Task: estimate the r²SCAN + defect scattering theory result for the rearranged configuration of N initially on the Al site in Al3Ni5 [Cmmm] (begun on the 4j Al site, with the a axis shorter than b) (remark: not checked against measurements; a host atom left its site as it relaxed).
Answer: average residual resistivity per at.% over crystal directions, dilute limit 50.0 μΩ cm per at.%, dρ_0,a/dc (c → 0) 38.9 μΩ cm per at.%, specific residual resistivity along the b axis (dilute limit) 75.8 μΩ cm per at.% and dilute-limit defect resistivity per at.% for current along c 35.4 μΩ cm per at.%